compound; symmetry; case; method; result
AlIn3As4; P-43m; interstitial Ru, an ordered alloy; HSE06; "Ru–Al nearest-neighbour bond length for charge +1 2.51 angstrom; Ru–Al nearest-neighbour bond length for charge 0 2.45 angstrom"
cubic aluminum phosphide; -; interstitial Ru; HSE06; "Ru–Al nearest-neighbour bond length for charge +2 2.53 angstrom; Ru–Al nearest-neighbour bond length for charge +1 2.49 angstrom; Ru–Al nearest-neighbour bond length for charge 0 2.47 angstrom; Ru–P nearest-neighbour bond length for charge -2 2.47 angstrom"